DFT results

crystal & symmetry & system & theory & remark & result \\
\hline
C-type yttrium(III) oxide & - & Ca_Y-N_O, charge -1, spin 1/2, on the Y site with 6 O at a mean 2.28 Å, about C1 symmetry, nucleus: Ca with 5 O at 2.29 to 2.41 Å and 1 N at 2.51 Å, part of the defect, 2.51 Å from the atom with the most spin & PBEsol on HSE06 geometries & - & CQ(⁴³Ca) 1.99 MHz; Voronoi spin population of the atom 0.032 electrons \\
baddeleyite-type hafnium dioxide & - & Ca_Hf-H_i, charge 0, spin 1/2, about C1 symmetry, nucleus: Ca with 1 H at 2.18 Å and 7 O at 2.21 to 2.48 Å, part of the defect, 2.48 Å from the atom with the most spin & HSE06 & this charge is never the stable one; the sign means little, as η is near 1 & CQ(⁴³Ca) -1.57 MHz; η 0.92 \\
α-Al2O3 & R-3c & C on O's site next to Ca on Al's site, charge 0, spin 1/2, about C1 symmetry, nucleus: Ca with 5 O at 2.10 to 2.48 Å and 1 C at 2.31 Å, part of the defect, 2.31 Å from the atom with the most spin & HSE06 & this charge is never the stable one & CQ(⁴³Ca) -5.33 MHz; η 0.14; Voronoi spin population of the atom 0.007 electrons; site-projected net spin of s character (PAW sphere) -0.001 electrons; Nd↑ − Nd↓ in the atom's PAW sphere 0.003 electrons \\
rutile stannic oxide & - & Ca_Sn defect, charge -1, spin 1/2, about Cs symmetry, nucleus: Ca with 6 O at 2.19 to 2.37 Å, part of the defect, 2.37 Å from the atom with the most spin & DD-PBE0 on HSE06 geometries & - & CQ(⁴³Ca) -3.67 MHz; Voronoi spin population of the atom -0.003 electrons \\